Calculated properties

beta-cristobalite SiO₂ (space group I4̄2d), at a pressure of 8 GPa by GGA-PBEsol → electron effective mass m* 0.48 m0; vs lab value: SiO2 (amorphous): electron mass = 0.5 m_e (film, tunnelling effective mass, thermally grown thin oxide, Fowler-Nordheim tunnelling)
ZnBeS₂ (space group P3m1), uniaxial [0001] strain of -2% by GGA-PBEsol → electron effective mass m* 0.46 m0
α-LiFeO2-type InLiO₂ by PBE+D3 → electron effective mass m* 0.29 m0
rock-salt NaCl (space group Fm-3m) by GGA-PBEsol → electron effective mass m* 0.39 m0